DFT results

* Ta (Im-3m), interstitial O at the 1/2⟨111⟩ 71° mixed dislocation, Burgers vector 1/2⟨111⟩, line along ⟨111⟩, glide plane (110), one defect per 8.5 Å of line: r2SCAN on PBEsol geometries (remark: this method missed its lab check) defect–dislocation binding energy, positive for attraction 0.21 eV
* hexagonal titanium (P6<sub>3</sub>/mmc, #194), B interstitial at a prismatic ⟨a⟩ edge dislocation, Burgers vector 1/3⟨11-20⟩, line along [0001], glide plane (1-100), one defect per 9.2 Å of line: DFT (PBEsol) (remark: the same calculation in r2SCAN missed its lab check in other metals) defect–dislocation binding energy, positive for attraction 0.35 eV